Computed values

With r²SCAN+rVV10//rev-vdW-DF2, we obtain for solid Fe(C8H9O2)2 (C8H9O2 has SMILES CCOC([O-])=C1C=CC=C1) (molecular solid crystallizing in P21/c, primitive cell containing 4 formula units) (remark: the same calculation in rev-vdW-DF2 missed its lab check on differences between like compounds) a sublimation energy at 0 K without ZPE of 134.1 kJ mol⁻¹ and a heat of sublimation at 298 K (approximated as static energy − 2RT) of 129.1 kJ mol⁻¹. Calculations on solid Co(C8H15N2O)2 (C8H15N2O has SMILES CC([O-])=C(C)N=NC(C)(C)C) (molecular solid, SG P21212, 6 f.u./primitive cell) with r²SCAN-D4//rev-vdW-DF2 (remark: the same calculation in rev-vdW-DF2 missed its lab check on differences between like compounds) yield a sublimation energy at 0 K without ZPE of 116.2 kJ mol⁻¹, a heat of sublimation at 298 K (approximated as static energy − 2RT) of 111.2 kJ mol⁻¹ and a D4 vdW part of the vibrationless sublimation energy of 80.0 kJ mol⁻¹. With r²SCAN+rVV10//rev-vdW-DF2, we obtain for solid Re(C13H19)(CO)2 (C13H19 has SMILES C=CCCc1c(C)c(C)c(C)[c-]1C) (molecular crystal, space group P21/c, 4 formula units per primitive cell) (remark: the same calculation in rev-vdW-DF2 missed its lab check on differences between like compounds) a sublimation energy at 0 K without ZPE of 126.7 kJ mol⁻¹ and a heat of sublimation at 298 K (approximated as static energy − 2RT) of 121.7 kJ mol⁻¹. With r²SCAN+rVV10//rev-vdW-DF2, we obtain for the sublimation 1/2 Ga2(C11H23NO3)2(Me)2(s) → GaC12H26NO3(g) (C11H23NO3 has SMILES COCCN(CC(C)(C)[O-])CC(C)(C)[O-]) (molecular crystal, space group P-1, 1 formula unit per primitive cell, hypothetical packing copied from the Al analogue) (remark: the same calculation in rev-vdW-DF2 missed its lab check on differences between like compounds) a sublimation energy at 0 K without ZPE of 177.3 kJ mol⁻¹ and a solid-to-gas enthalpy change at 298 K of 171.6 kJ mol⁻¹. Calculations on solid Re(C6H5O)(CO)3 (C6H5O has SMILES [O-]C=C1C=CC=C1) (molecular solid crystallizing in P21/c, primitive cell containing 4 formula units) with r²SCAN-D4//rev-vdW-DF2 (remark: the same calculation in rev-vdW-DF2 missed its lab check on differences between like compounds) yield a sublimation energy at 0 K without ZPE of 105.1 kJ mol⁻¹, a solid-to-gas enthalpy change at 298 K of 99.1 kJ mol⁻¹ and a D4 vdW part of the vibrationless sublimation energy of 49.8 kJ mol⁻¹. Calculations on solid Cr(C5H7O3)3 (C5H7O3 has SMILES COC(=O)C=C(C)[O-]) (molecular solid in P-1, primitive cell of 2 formula units, assumed to pack like the corresponding aluminum compound) with r²SCAN+rVV10//rev-vdW-DF2 (remark: the same calculation in rev-vdW-DF2 missed its lab check on differences between like compounds) yield a sublimation energy at 0 K without ZPE of 150.8 kJ mol⁻¹ and a solid-to-gas enthalpy change at 298 K of 145.8 kJ mol⁻¹. With PBE0-D4//rev-vdW-DF2, we obtain for solid La(thd)3(C7H10N2) (C7H10N2 has SMILES CN(C)c1ccncc1) (molecular crystal, space group P21, 2 formula units per primitive cell, hypothetical packing copied from the Sm analogue) (remark: the same calculation in rev-vdW-DF2 missed its lab check on differences between like compounds) a sublimation energy at 0 K without ZPE of 181.8 kJ mol⁻¹, a heat of sublimation at 298 K (approximated as static energy − 2RT) of 176.8 kJ mol⁻¹ and a D4 vdW part of the vibrationless sublimation energy of 229.9 kJ mol⁻¹. Calculations on solid Al(CNtBu)(tBu)3 (molecular solid crystallizing in P21/c, primitive cell containing 8 formula units) with r²SCAN+rVV10//rev-vdW-DF2 (remark: the same calculation in rev-vdW-DF2 missed its lab check on differences between like compounds) yield a sublimation energy at 0 K without ZPE of 118.9 kJ mol⁻¹ and a heat of sublimation at 298 K (approximated as static energy − 2RT) of 113.9 kJ mol⁻¹. With r²SCAN-D4//rev-vdW-DF2, we obtain for solid Lu(hmds)(C10H9)2 (C10H9 has SMILES Cc1cc2cccc[c-]2c1) (molecular crystal, space group P21/c, 4 formula units per primitive cell, hypothetical packing copied from the Gd analogue) (remark: the same calculation in rev-vdW-DF2 missed its lab check on differences between like compounds) a sublimation energy at 0 K without ZPE of 131.0 kJ mol⁻¹, a heat of sublimation at 298 K (approximated as static energy − 2RT) of 126.1 kJ mol⁻¹ and a D4 vdW part of the vibrationless sublimation energy of 96.8 kJ mol⁻¹. With PBE0-D4//rev-vdW-DF2, we obtain for solid Sc(C13H28N3)3 (C13H28N3 has SMILES CC(C)N=C([N-]C(C)C)N(C(C)C)C(C)C) (molecular solid in P21/c, primitive cell of 4 formula units, assumed to pack like the corresponding cerium compound) (remark: the same calculation in rev-vdW-DF2 missed its lab check on differences between like compounds) a sublimation energy at 0 K without ZPE of 138.8 kJ mol⁻¹, a heat of sublimation at 298 K (approximated as static energy − 2RT) of 133.9 kJ mol⁻¹ and a D4 vdW part of the vibrationless sublimation energy of 176.8 kJ mol⁻¹. With rev-vdW-DF2, we obtain for solid Er(C11H20N2)(C11H19N2)3 (C11H20N2 has SMILES CC(C)(C)c1cc(C(C)(C)C)[nH]n1, C11H19N2 has SMILES CC(C)(C)c1cc(C(C)(C)C)[n-]n1) (molecular solid crystallizing in P21/c, primitive cell containing 4 formula units) (remark: this method missed its lab check on differences between like compounds; this functional's sublimation energies depend on the pseudopotentials) a sublimation energy at 0 K without ZPE of 191.5 kJ mol⁻¹, a heat of sublimation at 298 K (approximated as static energy − 2RT) of 186.5 kJ mol⁻¹, a negative of the intermolecular lattice energy of 205.0 kJ mol⁻¹ and a ΔE_intra (crystal conformation → relaxed gas-phase conformation) of -13.5 kJ mol⁻¹. With r²SCAN-D4//rev-vdW-DF2, we obtain for solid Bi2(Et)4Te (molecular solid, SG P43212, 4 f.u./primitive cell) (remark: the same calculation in rev-vdW-DF2 missed its lab check on differences between like compounds) a sublimation energy at 0 K without ZPE of 126.6 kJ mol⁻¹, a solid-to-gas enthalpy change at 298 K of 123.1 kJ mol⁻¹ and a D4 vdW part of the vibrationless sublimation energy of 65.8 kJ mol⁻¹. With rev-vdW-DF2, we obtain for solid Hf(C11H23N2)(C5Me5)(Me)2 (C11H23N2 has SMILES CCN=C([N-]C(C)(C)C)C(C)(C)C) (ordered model of a disordered molecular solid, space group P21/c, 4 formula units in the primitive cell, assumed isostructural with the zirconium analog) (remark: this method missed its lab check on differences between like compounds; this functional's sublimation energies depend on the pseudopotentials) a sublimation energy at 0 K without ZPE of 136.5 kJ mol⁻¹, a heat of sublimation at 298 K (approximated as static energy − 2RT) of 131.6 kJ mol⁻¹, a negative of the intermolecular lattice energy of 140.1 kJ mol⁻¹ and a ΔE_intra (crystal conformation → relaxed gas-phase conformation) of -3.6 kJ mol⁻¹. Calculations on the sublimation 1/3 Cu3(C4H2F3N2)3(s) → CuC4F3H2N2(g) (C4H2F3N2 has SMILES FC(F)(F)c1cc[n-]n1) (molecular solid crystallizing in P21/c, primitive cell containing 8 formula units) with rev-vdW-DF2 (remark: this method missed its lab check on differences between like compounds; this functional's sublimation energies depend on the pseudopotentials) yield a sublimation energy at 0 K without ZPE of 316.0 kJ mol⁻¹ and a heat of sublimation at 298 K (approximated as static energy − 2RT) of 311.1 kJ mol⁻¹.